Simulation summary

When the (11-20) surface of Rb4KH5 (space group R-3m) (6.2 Å film) is calculated with HSE06 hybrid DFT, the VBM depth below vacuum is 3.76 eV.

When a free-standing 2D crystal of ordered Hf₀.₆Zr₀.₂Ti₀.₂Se₂ (space group Cm, #8) (layer count 1) is calculated with rVV10, the VBM depth below vacuum is 5.58 eV.

When the (110) facet of post-perovskite magnesium metagermanate (thickness t = 8.1 Å) is calculated with r2SCAN meta-GGA, the VBM depth below vacuum is 6.39 eV.

We ran MS-PBEl on the (11-20) surface of In3AlP4 (space group R-3m) (3.8 Å film) and found that its VBM depth below vacuum is 4.64 eV.

We ran WC on the (100) facet of bismuth oxyselenide (space group C2/c, #15) (thickness t = 16.5 Å) and found that its VBM depth below vacuum is 4.50 eV. Experiment gives Bi2O2Se (I4/mmm) an ionisation energy of 5.1 eV (n-type, valence band level).

We ran GGA-PBEsol on the (0001) facet of scandium sesquitelluride (space group R-3c, #167) (thickness t = 9.9 Å) and found that its VBM depth below vacuum is 5.32 eV.

We ran r²SCAN+D3(BJ) on a free-standing 2D crystal of AgCoCl₃ (space group Cmc2₁, #36) (2-layer) (remark: not the ground state) and found that its VBM depth below vacuum is 6.51 eV.

We ran optPBE-vdW on the (11-20) facet of SrCuSb (space group P6₃/mmc, #194) (thickness t = 8.9 Å) and found that its VBM depth below vacuum is 3.82 eV.

When the (001) facet of magnesium metavanadate (space group C2/c, #15) (thickness t = 5.4 Å) is calculated with r2SCAN meta-GGA, the VBM depth below vacuum is 7.73 eV.

When the (010) facet of In₂F₃ (space group C2/m, #12) (thickness t = 6.5 Å) is calculated with EV93, the VBM depth below vacuum is 4.64 eV.

When the (110) surface of TiSnS4 (space group Imma) (7.5 Å film) is calculated with GGA-PBEsol, the VBM depth below vacuum is 6.10 eV.

When a neutral Sc-on-Br antisite in a sheet of ScOBr (24-atom cell) is calculated with HSE06 hybrid DFT (remark: doubtful), the VBM depth below vacuum is 2.96 eV.

We ran BLYP on a slab model of the (001) surface of RbTiSe₂ (ca. 8 Å thick, in the ordered crystal's own setting, outermost Se sites occupied by Te) and found that its VBM depth below vacuum is 4.04 eV.

When the (001) surface of MoSi2O6 (space group C2/c) (4.9 Å film) is calculated with r2SCAN meta-GGA, the VBM depth below vacuum is 4.68 eV.

We ran LDA+U on a free-standing 2D crystal of Ge₂AlTaO₆ and found that its VBM depth below vacuum is 6.05 eV.

We ran HSE12s+SOC on the (10-10) facet of Rb₂LiRhBr₆ (space group P-3m1, #164) (thickness t = 6.3 Å) and found that its VBM depth below vacuum is 6.52 eV.

When the (010) facet of double perovskite Sr₂LuNbO₆ (thickness t = 11.6 Å) is calculated with r²SCAN+D3(BJ), the VBM depth below vacuum is 5.80 eV.

When the (010) facet of ordered Cd₀.₂Zn₀.₈Te (space group Cm, #8) (thickness t = 8.7 Å) is calculated with r²SCAN+D4, the VBM depth below vacuum is 5.46 eV.

When the (11-20) facet of CdInPSe (space group R3m, #160) (thickness t = 4.2 Å) is calculated with EV93, the VBM depth below vacuum is 5.28 eV.

When a free-standing 2D crystal of SnBiSbTe₄ is calculated with MS1, the VBM depth below vacuum is 5.02 eV.

When a free-standing 2D crystal of Tl₂ReBr₆ (space group C2/m, #12) (layer count 1) is calculated with HSEsol (remark: not the ground state), the VBM depth below vacuum is 6.71 eV.

When the (010) facet of Pb₃CdSeTe₃ (space group Amm2, #38) (thickness t = 8.8 Å) is calculated with r2SCAN meta-GGA, the VBM depth below vacuum is 4.85 eV.

When the (010) surface of B4PAs2Sb (space group Cm) (6.8 Å film) is calculated with PBEsol+D3(BJ), the VBM depth below vacuum is 5.29 eV.

We ran LDA+U on a slab model of the (100) surface of Pb₂SnS₃ (approx. thickness: 8 Å, orientation: {110} (parent cubic basis), substitution: Cd for outermost Pb) and found that its VBM depth below vacuum is 5.27 eV.

We ran r²SCAN+SOC on the (001) facet of IrBiTe (space group P2₁3, #198) (thickness t = 6.5 Å) and found that its VBM depth below vacuum is 4.60 eV.

When a slab model of the (001) surface of RbNaMgO₂ (ca. 9 Å thick, in the ordered crystal's own setting, outermost Rb sites occupied by Cs) is calculated with HSEsol+SOC, the VBM depth below vacuum is 3.93 eV.

When the (110) facet of Mg₂ZnN₂ (space group I4/mmm, #139) (thickness t = 11.1 Å) is calculated with r2SCAN meta-GGA, the VBM depth below vacuum is 4.46 eV.

When the (11-20) facet of Ra₂AsI (space group R-3m, #166) (thickness t = 4.9 Å) is calculated with r²SCAN+D3(BJ)-ATM, the VBM depth below vacuum is 3.00 eV.

We ran DFT-LDA on the (100) facet of Rb₃Mn₂Br₇ (space group I4/mmm, #139) (thickness t = 7.9 Å) (remark: not the ground state) and found that its VBM depth below vacuum is 3.91 eV.

We ran HSE06 hybrid DFT on the (100) facet of Sr₄Sb₂O (space group I4mm, #107) (thickness t = 9.9 Å) and found that its VBM depth below vacuum is 2.97 eV.

When the (11-20) surface of SrCeN2 (space group R-3m) (10.8 Å film) is calculated with r²SCAN+D3(BJ), the VBM depth below vacuum is 2.45 eV.

We ran mBEEF on the (11-20) facet of AgAuAl₂O₄ (space group P-6m2, #187) (thickness t = 7.2 Å) and found that its VBM depth below vacuum is 4.48 eV.